Simulation summary

At the r²SCAN level, Tl3ZrF7 (R3m) shows an elastic constant (C11) of 51.5 GPa, an elastic constant (C12) of 23.6 GPa, an elastic constant (C13) of 18.5 GPa, an elastic constant (C33) of 59.8 GPa, an elastic constant (C44) of 5.0 GPa and an elastic constant (C14) of 2.6 GPa.

At the r²SCAN level, Pd2AlSn4 (R-3m) shows an elastic constant (C11) of 116 GPa, an elastic constant (C12) of 78.6 GPa, an elastic constant (C13) of 58.2 GPa, an elastic constant (C33) of 147 GPa, an elastic constant (C44) of 34.7 GPa and an elastic constant (C14) of -0.8 GPa.

According to r²SCAN, Hf4Fe4Ge7 (I4/mmm) has an elastic constant (C11) of 279 GPa, an elastic constant (C12) of 79.6 GPa, an elastic constant (C13) of 60.6 GPa, an elastic constant (C33) of 305 GPa, an elastic constant (C44) of 74.1 GPa and an elastic constant (C66) of 90.8 GPa.

At the r²SCAN level, Y6SbS5 (C2/m) shows an elastic constant (C11) of 152 GPa, an elastic constant (C12) of 49.8 GPa, an elastic constant (C13) of 67.1 GPa, an elastic constant (C22) of 152 GPa, an elastic constant (C23) of 68.0 GPa and an elastic constant (C33) of 132 GPa.

At the r²SCAN+rVV10 level, TaWS4 (Pm) shows an elastic constant (C11) of 234 GPa, an elastic constant (C12) of 60.5 GPa, an elastic constant (C13) of 8.6 GPa, an elastic constant (C22) of 236 GPa, an elastic constant (C23) of 8.4 GPa and an elastic constant (C33) of 52.9 GPa.

According to r²SCAN+rVV10, C6H12FeN8O8 (P-1) has an elastic constant (C11) of 30.3 GPa, an elastic constant (C12) of 17.3 GPa, an elastic constant (C13) of 18.7 GPa, an elastic constant (C22) of 109 GPa, an elastic constant (C23) of 14.2 GPa and an elastic constant (C33) of 55.1 GPa.

According to r²SCAN, Sr3Ga3N5 (P-1) has an elastic constant (C24) of -3.0 GPa, an elastic constant (C25) of -2.7 GPa, an elastic constant (C26) of 14.3 GPa, an elastic constant (C34) of 8.9 GPa, an elastic constant (C35) of -27.4 GPa and an elastic constant (C36) of 0.8 GPa.

According to r²SCAN+rVV10, C7H5N4Tl (C2/c) has an elastic constant (C11) of 25.6 GPa, an elastic constant (C12) of 14.2 GPa, an elastic constant (C13) of 16.1 GPa, an elastic constant (C22) of 20.3 GPa, an elastic constant (C23) of 12.7 GPa and an elastic constant (C33) of 25.0 GPa.

At the r²SCAN level, La4IrGe3 (Pmm2) shows an elastic constant (C11) of 91.8 GPa, an elastic constant (C12) of 54.6 GPa, an elastic constant (C13) of 64.0 GPa, an elastic constant (C22) of 109 GPa, an elastic constant (C23) of 55.7 GPa and an elastic constant (C33) of 87.5 GPa.

According to r²SCAN, AgZrF6 (P-1) has an elastic constant (C44) of 19.4 GPa, an elastic constant (C55) of 27.0 GPa, an elastic constant (C66) of 12.6 GPa, an elastic constant (C14) of 11.9 GPa, an elastic constant (C15) of -2.9 GPa and an elastic constant (C16) of 4.2 GPa.

According to r²SCAN, NbCoIrZn (F-43m) has an elastic constant (C11) of 270 GPa, an elastic constant (C12) of 191 GPa and an elastic constant (C44) of 118 GPa.

At the r²SCAN level, Sr2ZnSi (P21/m) shows an elastic constant (C44) of 32.5 GPa, an elastic constant (C55) of 22.1 GPa, an elastic constant (C66) of 30.3 GPa, an elastic constant (C15) of -6.3 GPa, an elastic constant (C25) of -1.2 GPa and an elastic constant (C35) of 4.9 GPa.

According to r²SCAN+rVV10, MnTiS4 (P2/m) has an elastic constant (C46) of -0.8 GPa.

According to r²SCAN, GeF3 (R-3) has an elastic constant (C15) of -10.7 GPa.

According to r²SCAN, RhPtCuSn (F-43m) (remark: elastically unstable) has an elastic constant (C11) of 85.6 GPa, an elastic constant (C12) of 251 GPa and an elastic constant (C44) of 89.9 GPa.

At the r²SCAN level, La4Mg3Rh2 (P2/m) shows an elastic constant (C46) of -0.1 GPa.

According to r²SCAN+rVV10, BaTa2S6 (C2/m) has an elastic constant (C44) of 11.0 GPa, an elastic constant (C55) of 19.6 GPa, an elastic constant (C66) of 23.6 GPa, an elastic constant (C15) of 18.3 GPa, an elastic constant (C25) of 9.1 GPa and an elastic constant (C35) of -4.7 GPa.

According to r²SCAN, CrB-type CaSi (Cmcm) has an elastic constant (C44) of 39.5 GPa, an elastic constant (C55) of 54.4 GPa and an elastic constant (C66) of 36.2 GPa.

At the r²SCAN level, NaYbP2S6 (P-1) shows an elastic constant (C11) of 46.0 GPa, an elastic constant (C12) of 13.4 GPa, an elastic constant (C13) of 18.9 GPa, an elastic constant (C22) of 47.9 GPa, an elastic constant (C23) of 20.9 GPa and an elastic constant (C33) of 45.5 GPa.

According to r²SCAN, Bi2MgHfO6 (R3) has an elastic constant (C11) of 183 GPa, an elastic constant (C12) of 93.2 GPa, an elastic constant (C13) of 32.6 GPa, an elastic constant (C33) of 133 GPa, an elastic constant (C44) of 36.0 GPa and an elastic constant (C14) of 24.1 GPa.

According to r²SCAN+U+rVV10, CoAsO4 (C2/m) has an elastic constant (C11) of 63.2 GPa, an elastic constant (C12) of 38.9 GPa, an elastic constant (C13) of 93.9 GPa, an elastic constant (C22) of 443 GPa, an elastic constant (C23) of 69.8 GPa and an elastic constant (C33) of 312 GPa.

According to r²SCAN+rVV10, C5H6AgClN2O4 (P-1) has an elastic constant (C11) of 29.1 GPa, an elastic constant (C12) of 21.3 GPa, an elastic constant (C13) of 19.6 GPa, an elastic constant (C22) of 25.5 GPa, an elastic constant (C23) of 15.9 GPa and an elastic constant (C33) of 28.3 GPa.

At the r²SCAN level, A15 Fe (Pm-3n) shows an elastic constant (C11) of 348 GPa, an elastic constant (C12) of 76.1 GPa and an elastic constant (C44) of 45.6 GPa.

At the r²SCAN level, BaCu2Si (R-3m) shows an elastic constant (C11) of 151 GPa, an elastic constant (C12) of 46.2 GPa, an elastic constant (C13) of 22.8 GPa, an elastic constant (C33) of 108 GPa, an elastic constant (C44) of 12.7 GPa and an elastic constant (C14) of -3.9 GPa.